1. reaction 2 Ni(iPr-dad)2(g) + SiCl4(g) → Ni2Si(s) + 4 CH3CN(g) + 10 C2H4(g) + 4 HCN(g) + 2 H2(g) + 4 HCl(g), iPr-dad: 1,4-diisopropyl-1,4-diazabutadiene: rev-vdW-DF2 (remark: this method missed its lab check, putting depositions too far uphill) electronic reaction energy ΔE_r 19.84 eV, ΔG_rxn (200 °C, each gas at 1 bar) 1.18 eV, ΔG_rxn (300 °C, each gas at 1 bar) -2.22 eV, ΔG_rxn (400 °C, each gas at 1 bar) -5.60 eV
2. H-covered Si(110), reaction Ga(CH3)3(g) + H* → Ga(CH3)2* + CH4(g) (exchange with a surface group; the two bonds swap partners) at a surface Si atom, 1.25 nm² cell: transition-state theory on rev-vdW-DF2//r2SCAN+rVV10 (remark: not checked against measurements) base-10 logarithm of the forward reaction rate (s⁻¹ per vacant site) for the gaseous reactant at 1 Torr and 400 °C -6.3, base-10 logarithm of the forward reaction rate (s⁻¹ per vacant site) for the gaseous reactant at 1 Torr and 600 °C -4.8, base-10 logarithm of the forward reaction rate (s⁻¹ per vacant site) for the gaseous reactant at 1 Torr and 800 °C -3.7, base-10 logarithm of the forward reaction rate (s⁻¹ per vacant site) for the gaseous reactant at 1 Torr and 1000 °C -3.0, log10 of the rate constant (s⁻¹) for reaction from the adsorbed state at 400 °C 2.9, log10 of the rate constant (s⁻¹) for reaction from the adsorbed state at 600 °C 4.9